Computed values

ωB97X-D3(BJ) run on gas-phase protolysis NiCp2 + HI → NiCpI + CpH finished: S(products) − S(reactants) at 298 K and 1 bar = 36.1 J/(mol K), zero-point energy difference (products minus reactants) = 12.5 kJ/mol
ωB97X-D3(BJ) run on the gas-phase oxidative addition RhCl(CO)2 + SiH4 → RhH(SiH3)Cl(CO)2 finished: S(products) − S(reactants) at 298 K and 1 bar = -140.4 J/(mol K), zero-point energy difference (products minus reactants) = 6.4 kJ/mol
ωB97X-D3(BJ) run on protonolysis reaction Ga(CH₃)₃(g) + HCl(g) → Ga(CH₃)₂Cl(g) + CH₄(g) finished: S(products) − S(reactants) at 298 K and 1 bar = -6.7 J/(mol K), zero-point energy difference (products minus reactants) = 11.3 kJ/mol
ωB97X-D3(BJ) run on vapor-phase exchange reaction of Al(CH₃)₂Cl with SiH₃N(CH₃)₂ yielding Al(N(CH₃)₂)(CH₃)Cl and SiH₃CH₃ finished: S(products) − S(reactants) at 298 K and 1 bar = -25.4 J/(mol K), zero-point energy difference (products minus reactants) = 3.2 kJ/mol
ωB97X-D3(BJ) run on the gas-phase oxidative addition CoCl2 + SiH4 → CoH(SiH3)Cl2 (remark: a species has a lower, rearranged form; a species is a high-lying sextet, not what would really form) finished: S(products) − S(reactants) at 298 K and 1 bar = -87.7 J/(mol K), zero-point energy difference (products minus reactants) = -8.0 kJ/mol
ωB97X-D3(BJ) run on the gas-phase ligand exchange PtCl2(CO)2 + SiH(CH3)3 → PtHCl(CO)2 + SiCl(CH3)3 finished: S(products) − S(reactants) at 298 K and 1 bar = 12.6 J/(mol K), zero-point energy difference (products minus reactants) = 0.4 kJ/mol
ωB97X-D3(BJ) run on reaction TiBr₄(g) + Si₂Cl₆(g) → Ti(SiCl₃)Br₃(g) + SiBrCl₃(g) finished: S(products) − S(reactants) at 298 K and 1 bar = 13.4 J/(mol K), zero-point energy difference (products minus reactants) = -0.6 kJ/mol
ωB97X-D3(BJ) run on gas-phase reaction Ru(chd)(CO)2 + HOSiH2OSiH2OH → RuH(OSiH2OSiH2OH)(chd)(CO)2, second reactant: a molecular model of a pair of neighbouring silanols; surface modeled: silica; chd: 1,3-cyclohexadiene (remark: the new group bends back onto the metal, which a surface may not allow) finished: S(products) − S(reactants) at 298 K and 1 bar = -204.6 J/(mol K), zero-point energy difference (products minus reactants) = 2.0 kJ/mol
ωB97X-D3(BJ) run on abstraction B(CH₃)₃(g) + H(g) → B(CH₂)(CH₃)₂(g) + H₂(g) finished: S(products) − S(reactants) at 298 K and 1 bar = 24.0 J/(mol K), zero-point energy difference (products minus reactants) = -5.8 kJ/mol
ωB97X-D3(BJ) run on gas-phase reaction RuO4 + Si(NH2)(OSiH3)3 → RuO3(OSi(OSiH3)3)(NH2), second reactant: a molecular model of an amino group on oxide; surface modeled: silicon oxynitride (remark: a species has a lower, rearranged form) finished: S(products) − S(reactants) at 298 K and 1 bar = -188.2 J/(mol K), zero-point energy difference (products minus reactants) = 8.4 kJ/mol
ωB97X-D3(BJ) run on the gas-phase silylation SiH2Cl2 + SiHCl3 → SiHCl2SiCl3 + H2 finished: S(products) − S(reactants) at 298 K and 1 bar = -37.7 J/(mol K), zero-point energy difference (products minus reactants) = -15.6 kJ/mol
ωB97X-D3(BJ) run on gas-phase reaction Hf(CH3O)3Cp + SiH3OH → Hf(OSiH3)(CH3O)2Cp + CH3OH, second reactant: a molecular model of a lone silanol, in its smallest model; surface modeled: silica finished: S(products) − S(reactants) at 298 K and 1 bar = -7.8 J/(mol K), zero-point energy difference (products minus reactants) = 3.0 kJ/mol